## AlPd2Pt (I4/mcm)
r²SCAN+SOC results
DOS within ~0.4 eV of EF: 0.552 states/eV per atom

## Cu2Pt3 (R-3m), at 4 gigapascals
MEAM (force field) results
V/N: 13.8 Å³ per atom

## ordered AlP0.8As0.2 (I-4m2)
DFT-r2SCAN results
B0: 88 GPa

## AgAu2F2S (Immm)
DFT-HSE06 results
DOS within ~0.4 eV of EF: 0.142 states/eV per atom
Γ-point frequency of the computational cell's topmost phonon branch: 318.8 1/cm

## Hg2S3Se2Zn3 (R3m)
Stillinger-Weber (force field) results
V/N: 22.9 Å³ per atom

## Al2At3 (I41/amd), cell parameters taken from Tl2At3
vdW-DF-cx results
calculated bandgap: 0.00 eV

## AuF2Na (R-3m)
DFT-r2SCAN results
Γ-point frequency of the computational cell's topmost phonon branch: 500.0 1/cm

## CdHg2Se5Zn2 (R3m)
MS-PBEl results
V/N: 27.0 Å³ per atom

## W2Nb2Si3Ge (Pm)
DFT (LDA) results
calculated bandgap: 0.00 eV

## B2AlInPAs3 (Cm)
M06-SX results
hole conductivity effective mass (directional harmonic mean): 0.270 m_e

## K2NbO6Sb (Fm-3m), cell parameters taken from K2NbBiO6
DFT-HSE06 results
calculated bandgap: 3.04 eV

## HP1-silicon disulfide, uniaxially strained by +2.4% along [010]
DFT (LDA) results
lowest zone-center optical phonon frequency (negative if imaginary): 82.09 1/cm

## CaScTaAu2 (I-4m2)
DFT-PBEsol results
B0: 91 GPa

## Ni3Pb (P63/mmc)
EAM (force field) results
remark: doubtful: it relaxed to a cell whose proportions differ from the given one's by over 8%
lowest zone-center optical phonon frequency (negative if imaginary): 59.39 1/cm

## tetragonal Mn3Ge (I4/mmm)
DFT-r2SCAN results
remark: not the ground state; without LO-TO splitting
top zone-centre optical mode: 310 1/cm

## Br6Ca2Pb (C2/m)
r²SCAN+D3(BJ) results
a: 17.61 Å
lattice parameter b: 4.289 Å
cell length c: 8.039 Å
density: 4.221 g/cm3
mean nearest-neighbour (NN) spacing: 2.914 Å
conventional-cell β: 96.34 deg